crystal	symmetry	method	result
Y(NH₃)₅(BH₄)₃	P6₃	r2SCAN+rVV10	m* of holes parallel to the (001) plane 1.6 m0; hole effective mass along [001] 23 m0
C₇H₄N₄O₃Zn	P2₁/c	r2SCAN+rVV10	mh* (13° from a*) 7.2 m0; hole effective mass along the b axis 13 m0; effective hole mass along a direction tilted 13° from the c axis 17 m0
Ge₄TeSe₃	R3m	r2SCAN+rVV10	m* of holes parallel to the (001) plane 0.55 m0; hole effective mass along [001] 0.36 m0
Ba3Mo2O2(PO4)4	P-1	r2SCAN+U	hole effective mass along a 4.8 m0
IrSiTe	P2₁/c	r2SCAN	effective hole mass along a direction tilted 5° from the c axis 0.20 m0; hole effective mass along the b axis 0.58 m0; mh* (5° from a*) 1.3 m0
Li₂Mg₃TiO₆	C2/m	r2SCAN	hole effective mass at 6° from the c* axis 0.94 m0; hole effective mass at 6° from the a axis 2.2 m0; hole effective mass along the b axis 4.4 m0
KMg(SO₄)₂	P-1	r2SCAN	hole mass along an axis tilted 13° from [10−1] 1.3 m0; hole effective mass at 13° from the normal to the ac plane 10 m0; hole mass along an axis tilted 16° from [101] 18 m0
BaSe₂F₁₀	C2/c	r2SCAN+rVV10	hole effective mass at 24° from the c* axis 1.5 m0; hole effective mass along the b axis 15 m0; effective mass of holes in the [10−1] direction 24 m0
Mn₁₅O₂₈	P-1	r2SCAN+U	hole mass along an axis tilted 9° from [10−1] 5.0 m0; mh* (2° from b) 12 m0
CsGaBP₂O₈(OH)	P2₁/c	r2SCAN	hole effective mass along [001] 4.2 m0; hole effective mass along the b axis 38 m0
AuAl₅Te₈	P-42m	r2SCAN+rVV10	m* of holes parallel to the (001) plane 0.52 m0; hole effective mass along [001] 11 m0
CsCdZnCl₅	C2/c	r2SCAN+rVV10	effective hole mass along a direction tilted 3° from the c axis 1.9 m0; mh* (3° from a*) 8.2 m0; hole effective mass along the b axis 18 m0
CaSF	I4/mmm	r2SCAN	m* of holes parallel to the (001) plane 0.99 m0; hole effective mass along [001] 26 m0
C₁₂H₁₂Br₂CuN₂O₃	P-1	r2SCAN+rVV10	mh* (5° from b) 29 m0
C₁₃H₁₇BrClNO₂	P2₁	r2SCAN+rVV10	hole effective mass along a 26 m0
RbBaCuCl₄	P2₁/m	r2SCAN+rVV10	hole effective mass along the b axis 1.9 m0; mh* (4° from a*) 33 m0